Simulation summary

* In3GaN2As2 in R3m, no. 160: vdW-DF-C09 enthalpy of formation -0.02 eV/atom
* Pb2ZrTiO6 in R3m, no. 160: DFT-LDA (remark: doubtful: it includes the strain energy of another functional's geometry) enthalpy of formation -2.68 eV/atom